HSE06 hybrid DFT predicts that the vacancy-boron pair (VMg–BMg) in rock-salt magnesia (charge 0, spin 1/2, about Cs symmetry, nucleus: O with 5 Mg at 2.02 to 2.07 Å, 3.06 Å from the atom with the most spin, mean of 2 alike) (remark: HSE06, which gave the structure, may spread the hole too far) has a ¹⁷O principal hyperfine coupling constant (smallest in magnitude) of 2.49 MHz, an oxygen-17 hyperfine interaction tensor eigenvalue with the middle absolute value of 2.52 MHz, a ¹⁷O A-tensor eigenvalue of largest magnitude of -17.8 MHz and a core-polarisation term of the isotropic ¹⁷O HFCC of 5.56 MHz.